r2SCAN gives Te on the Br site (next to 5 Cs and 1 Rb) in ordered Cs0.75Rb0.25Br in Cmmm, orthorhombic (1 of 16 replaced) a net spin magnetic moment per cell of 1 μ_B.
AM05 gives neutral antisite Hg on the Ti sublattice in Ti2HgBr4 in C2/m, monoclinic (28 atoms per supercell) (remark: doubtful: a missing or small moment may come from starting with too little spin, or none) a net spin magnetic moment per cell of 0.000 μ_B and a maximum local spin moment of 0.000 μ_B.
BLYP predicts that a neutral Cu monovacancy in Ba2CuAuO4 in P4/mmm, tetragonal (32 atoms per supercell) (remark: doubtful) has a net spin magnetic moment per cell of 0.050 μ_B.
BEEF-vdW predicts that a neutral Zn monovacancy (site 3 of 4) in Mg4Zn4S7Se in P3m1, trigonal (48 atoms per supercell) has a net spin magnetic moment per cell of 1.963 μ_B and a maximum local spin moment of 0.280 μ_B.
r2SCAN+D3(BJ)-ATM gives Cu on the Mg site in Mg2Cd3S4Te in I-4m2, tetragonal (25% Cu-doped) a net spin magnetic moment per cell of 1 μ_B and a maximum local spin moment of 0.367 μ_B.
HSE06 predicts that the neutral Cu interstitial in Na3HgF6 in R3, rhombohedral (30 atoms per supercell) has a net spin magnetic moment per cell of 2 μ_B and a maximum local spin moment of 1.274 μ_B.
optPBE-vdW gives a neutral H interstitial in MgZn2SeTe2 in P3m1 (24-atom cell) (remark: doubtful) a net spin magnetic moment per cell of 0.221 μ_B and a maximum local spin moment of 0.032 μ_B.
PBEsol gives neutral antisite Cu on the P sublattice in CuZnP2O7 in C2, monoclinic (33 atoms per supercell) a net spin magnetic moment per cell of 3 μ_B and a maximum local spin moment of 0.734 μ_B.
AM05 predicts that a neutral Ru monovacancy in RuAgF6 in R-3, rhombohedral (32 atoms per supercell) (remark: doubtful: the moment doesn't fit the electron count, so bands are partly filled on this k-mesh) has a net spin magnetic moment per cell of 7.822 μ_B and a maximum local spin moment of 1.798 μ_B.
r2SCAN gives a neutral I interstitial in NaNiO6I in P312 (27-atom cell) a net spin magnetic moment per cell of 1 μ_B and a maximum local spin moment of 0.811 μ_B.
LDA gives As on the Te site (4-fold site) in CsAlTe2 in C2, monoclinic (1 of 16 replaced) a net spin magnetic moment per cell of 1 μ_B and a maximum local spin moment of 0.592 μ_B.
PBEsol gives a neutral Al monovacancy in LaAlTa2O8 in Cm, monoclinic (48 atoms per supercell) a net spin magnetic moment per cell of 1 μ_B and a maximum local spin moment of 0.491 μ_B.